With r²SCAN+rVV10, we obtain for a polar o-phase (Pca21) Hf0.5Zr0.5O2 (001) film with 6 layers of metal ions and vacuum on both sides (polar axis c, Hf and Zr in alternate planes, with 4 H2O taken up on each face and 1 × (H⁺ taken off on the positive face and H⁺ added on the negative face) per 26 Å² cell) (remark: not checked against measurements) an interlayer relaxation between cation layers 1 and 2 relative to the bulk (numbered from the positive polar surface) of -0.3 %, an interlayer relaxation between cation layers 2 and 3 relative to the bulk (numbered from the positive polar surface) of -0.5 %, an interlayer relaxation between cation layers 3 and 4 relative to the bulk (numbered from the positive polar surface) of -0.2 %, an interlayer relaxation between cation layers 4 and 5 relative to the bulk (numbered from the positive polar surface) of 0.1 % and an interlayer relaxation between cation layers 5 and 6 relative to the bulk (numbered from the positive polar surface) of -0.8 %. Calculations on a slab model of the monoclinic ZrO2 (-101) surface (P21/c, free-standing, 8 cation layers) (bare) with r²SCAN+rVV10 (remark: this method missed its lab check) yield a surface relaxation of the metal-layer spacing d_1,2 compared with the bulk crystal (first layer outermost, mean of both surfaces) of -12.4 %, a surface relaxation of the metal-layer spacing d_2,3 compared with the bulk crystal (first layer outermost, mean of both surfaces) of -5.8 %, a surface relaxation of the metal-layer spacing d_3,4 compared with the bulk crystal (first layer outermost, mean of both surfaces) of 1.2 % and a surface relaxation of the metal-layer spacing d_4,5 compared with the bulk crystal (first layer outermost, mean of both surfaces) of -3.6 %. Calculations on a polar o-phase (Pca21) HfO2 (011) film with 8 layers of metal ions and vacuum on both sides (polar axis c, with 1 × (O²⁻ added on the positive face and O²⁻ taken off on the negative face) per 37 Å² cell) with r²SCAN+rVV10 (remark: not checked against measurements; it may have no barrier to the lower form; only metastable) yield an interlayer relaxation between cation layers 1 and 2 relative to the bulk (numbered from the positive polar surface) of 4.7 %, an interlayer relaxation between cation layers 2 and 3 relative to the bulk (numbered from the positive polar surface) of -5.1 %, an interlayer relaxation between cation layers 3 and 4 relative to the bulk (numbered from the positive polar surface) of -4.7 %, an interlayer relaxation between cation layers 4 and 5 relative to the bulk (numbered from the positive polar surface) of -4.1 %, an interlayer relaxation between cation layers 5 and 6 relative to the bulk (numbered from the positive polar surface) of 1.0 % and an interlayer relaxation between cation layers 6 and 7 relative to the bulk (numbered from the positive polar surface) of 0.7 %.